amorphous HfO2 with 6.7 OH per nm², reaction [C6H5N]H* + Hf(OtBu)4 → [C6H5N]Hf(OtBu)3* + tBuOH (Hf(OtBu)4 = tetrakis(tert-butoxo)hafnium) at a full inhibitor layer of aniline (bound by aniline + OH* → C6H6N* + H2O; 4.2 per nm²), 1.19 nm² cell by r2SCAN+rVV10 (remark: not checked against measurements; one patch of a glass that a learned potential made) => reaction energy (from the separated reactants to the separated products) 2.23 eV
CO on the (0001) face of low-quartz SiO2 bearing 9.7 geminal silanol groups per nm², coverage 0.70 per nm², intact by r2SCAN+rVV10 => shortest nonbonded distance from adsorbate C to surface Si 3.58 Å, largest change in C-O bond length on adsorption -0.001 Å
clean GaAs(001) beta2(2x4), reaction H2S(g) → SH* + H* (dissociative adsorption) at the two atoms of one dimer (bare As and bare As), the dimer is a top one, 2.55 nm² cell by r2SCAN+rVV10 => zero-point correction to the reaction energy (from the separated reactants to the product) 0.05 eV
w-AlN:In with In at 8.33% of cation sites, (0001) film at +2% biaxial strain, one quasi-random Al44In4N48 cell by LDA (remark: not checked against measurements) => static permittivity perpendicular to c (at fixed strain) 8.76, static permittivity along c (at fixed strain) 10.30
Si(100) (2×1) reconstructed surface with every dimer atom capped by one H, TiI4 adsorbed, 1.18 nm² cell by r2SCAN+rVV10 => shortest distance from the molecule's Ti to the surface's H 3.22 Å
surface-bound cyclo-CH(SiI3)CHCHCHCH on Si-terminated, (210)-oriented TiSi (unit cell with b < c < a) by detailed balance with unit sticking on rev-vdW-DF2 (remark: this method missed its lab check on binding energies) => log10 of the desorption rate constant in s⁻¹ (200 °C) -4.5, log10 of the desorption rate constant in s⁻¹ (300 °C) -0.7, log10 of the desorption rate constant in s⁻¹ (400 °C) 2.1
alpha-Al2O3 (space group R-3c), vacancy of O, charge +1, spin 1/2, about C2 symmetry by PBEsol on HSE06 geometries => net spin on all the Al atoms 0.66 electrons, net spin on all the O atoms 0.34 electrons
clean Si(001)-2×1, with one As atom just under the site, reaction GeH4(g) → GeH3* + H* (dissociative adsorption) at the two atoms of one dimer (bare Si and bare Si), 2.36 nm² cell by RPBE//r2SCAN+rVV10 (remark: r2SCAN+rVV10 missed its lab check on barriers; its electronic state is in doubt) => activation barrier (from the adsorbed state) 0.27 eV, transition-state energy (relative to the separated reactants) 0.41 eV, reverse barrier 2.01 eV, overall barrier (largest rise from any state to a later one) 0.41 eV
Cl–H bond scission of HCl* to Cl* + H* over Ru(0001) by harmonic transition-state theory on RPBE//rev-vdW-DF2 (remark: no saddle was found on the path; the reactant is unbound in this method, so this means little) => log10 of the forward rate constant in s⁻¹ (200 °C) 13.0, log10 of the forward rate constant in s⁻¹ (300 °C) 13.1, log10 of the forward rate constant in s⁻¹ (400 °C) 13.1
amorphous In-Ga-Zn oxide (In:Ga:Zn = 1:1:2), Zn atom (bonded to 4 O; 3.41 Å from the defect) at an O vacancy holding two H (charge +2; as one H on metal and a hydroxyl; the missing O was bonded to 3 In and 1 Zn; nearest metals Zn at 1.9 Å, In at 2.0 Å, In at 2.3 Å, In at 2.9 Å and Zn at 3.7 Å) by LAK on r2SCAN geometries (remark: such values missed their lab check; a learned potential made the glass) => quadrupole coupling C_Q of ⁶⁷Zn -13.0 MHz
antipolar Pbca phase of ZrO2 with 3.12% of the cations replaced by Y, another 3.12% by Ga and 1.56% of the O atoms removed for charge compensation, stress-free, one quasi-random Zr30YGaO63 cell by r2SCAN+rVV10 (remark: not checked against measurements) => shortest edge of the pseudocubic cell 5.039 Å, middle edge of the pseudocubic cell 5.095 Å, longest edge of the pseudocubic cell 5.255 Å
orthorhombic LuPdGa2 (space group Cmcm, No. 63), r2SCAN structure, axes a < c < b by LAK => product ρλ of resistivity and mean free path (constant mean free path, along a) 13.5 ×10⁻¹⁶ Ω m², product ρλ of resistivity and mean free path (constant mean free path, along b) 17.4 ×10⁻¹⁶ Ω m², product ρλ of resistivity and mean free path (constant mean free path, along c) 15.5 ×10⁻¹⁶ Ω m², product ρλ of resistivity and mean free path (constant mean free path, from the conductivity's mean over directions) 15.3 ×10⁻¹⁶ Ω m²
wurtzite CoO(0001) with 5.7 bridging OH per nm² (a model of cobalt's native oxide), reaction RuCp2 → C10H9Ru* + H* (by C-H scission, and then H2O leaves to the gas, taking the surface's OH with it; RuCp2 = bis(cyclopentadienyl)ruthenium), 1.40 nm² cell by r2SCAN+rVV10 (remark: not checked against measurements) => reaction energy (from the separated reactants to the adsorbed products) -0.54 eV, reaction energy (from the separated reactants to the separated products) 0.54 eV, desorption energy of the gaseous product 1.08 eV
Hf0.5Zr0.5O2:Bi (Pca2₁, 12.5% cation-site substitution, 3.12% of O sites vacant for charge balance), stress-free, one quasi-random Hf14Zr14Bi4O62 cell by PBEsol => mean static permittivity (at fixed strain) 27.5, static permittivity along the long axis a (at fixed strain) 23.9, static permittivity along b (at fixed strain) 28.4, static permittivity along the polar axis c (at fixed strain) 30.2
two-atom system of uncharged Y and Os in free space, lowest electronic state found, spin-unrestricted by scalar-relativistic r2SCAN => net number of unpaired spins (0.9 Å apart) 1, net number of unpaired spins (1 Å apart) 1, net number of unpaired spins (1.1 Å apart) 1, net number of unpaired spins (1.2 Å apart) 1, net number of unpaired spins (1.3 Å apart) 1, net number of unpaired spins (1.4 Å apart) 1
AlMe3 adsorbed on GaN(10-10), with one F on each top Ga and one H on each top N, coverage 1.01 per nm², intact by r2SCAN+rVV10 (remark: not checked against measurements; counts from the monomer, though the vapour can be largely dimers; at best metastable, as a reacted form is lower in r2SCAN+rVV10) => adsorption energy (negative if bound) -1.14 eV
H-covered 4H-SiC(11-20), reaction NH2(g) + H* → NH3(g) (abstraction by a radical) at a surface Si atom, 1.07 nm² cell by rev-vdW-DF2//r2SCAN+rVV10 (remark: not checked against measurements) => adsorption energy before reaction (negative if bound) -0.26 eV, reaction energy (from the separated reactants to the separated products) -1.05 eV, reaction energy (from the separated reactants to the adsorbed products, before desorption) -1.26 eV, desorption energy of the gaseous product 0.21 eV
RhSi (space group Pnma), r2SCAN structure, axes b < a < c by PBEsol + Boltzmann transport with a constant mean free path (remark: the same calculation in r2SCAN missed its lab check; the mean Hall coefficient's sign depends on the scattering that is assumed; so anisotropic that a polycrystal's value can lie far from the mean) => ordinary weak-field Hall coefficient at 295 K (negative if electron-like) (field along a) 1.80 ×10⁻¹⁰ m³/C, ordinary weak-field Hall coefficient at 295 K (negative if electron-like) (field along b) -1.54 ×10⁻¹⁰ m³/C, ordinary weak-field Hall coefficient at 295 K (negative if electron-like) (field along c) -3.39 ×10⁻¹⁰ m³/C, ordinary weak-field Hall coefficient at 295 K (negative if electron-like) (averaged over directions) -1.04 ×10⁻¹⁰ m³/C
elementary step Si(CH3)(OC(CH3)(CHC(CH3)(O)))* → SiOC(CH3)(CHC(CH3)(O))* + CH3* over Mo(110) by rev-vdW-DF2 => C-Si distance in the transition state (breaking bond) 2.25 Å, magnitude of the transition state's imaginary frequency (rigid slab) 347 cm-1, net Bader charge on the adsorbate in the transition state -1.88 e, zero-point correction to the forward barrier -0.09 eV
otherwise H-covered Si(110), reaction CH3* + H* → CH4(g) (recombinative desorption) at two top atoms that surface each other across a trough (Ge-CH3 and Ge-H), 1.25 nm² cell by HSE06-D3(BJ)//r2SCAN+rVV10 with a ωB97M-V cluster correction (remark: r2SCAN+rVV10 missed its lab check on barriers; a state with two lone dangling bonds may have a lower, spin-polarized form) => activation barrier (from the start of the path) 2.78 eV
w-Al0.67Sc0.33N:Gd with Gd at 2.08% of cation sites, stress-free, one quasi-random Al31Sc16GdN48 cell, uniform polarization reversal through the layered hexagonal structure by r2SCAN+rVV10 (remark: 4f levels left out) => volume per cation site (at the transition state) 22.33 Å³, c/a ratio (at the transition state) 1.292, calculated band gap (at the transition state) 1.92 eV
single Ti adatom on a suspended As monolayer with the buckled hexagonal structure by HSE06 (remark: such sites, shapes and spins missed their lab check) => net spin moment (charge +1) 1 μB, distance from the Ti atom to its nearest neighbour, As (charge +1) 2.51 Å, Bader charge of the Ti atom (charge +1) 1.42 e, net spin moment (charge 0) 0.0 μB, distance from the Ti atom to its nearest neighbour, As (charge 0) 2.38 Å, Bader charge of the Ti atom (charge 0) 1.46 e
the aqueous cleavage of the In-O bond of [In(OH)3-OSi(OH)3]⁻ (a cluster model of a silicate of In) by F⁻, 3 further explicit waters, etchant at 1 mol/L, a path on which the metal first binds the new group by PBE0-D3(BJ)/SMD//B3LYP-D4 (remark: this method missed its lab check; continuum solvation is poor at so high a charge; the metal has fewer neighbors than in many solids, so may react far more easily than its film; the metal may hold too few waters; ωB97M-V's barriers on metals are below measured ones; forms with a further bridge, which can be much lower, were left out) => Gibbs energy barrier at 25 °C (largest rise from the reactants or any minimum reached first) 41.9 kJ/mol, log10 of the Eyring rate per bond in s⁻¹ (25 °C, 1 mol/L of etchant) 5.4
Mg(CF3)⁻ + Cl dissociation channel of electron attachment to an isolated Mg(CF3)Cl molecule by CCSD(T)//ωB97X-D3(BJ) (remark: not checked against measurements) => thermochemical threshold energy at 0 K 3.10 eV